compound & system & theory & remark & q_Bader of the reacting Ru atom at the transition state [e] \\
\hline
Ru(0001) (clean surface) & reaction CCTBA → Co2(CO)6* + C6H10* (CCTBA = dicobalt hexacarbonyl tert-butylacetylene), 1.01 nm² periodic slab model & r2SCAN+rVV10 & crowded by its periodic images; the saddle covers only part of the step; the saddle may be that of another motion & 0.17 \\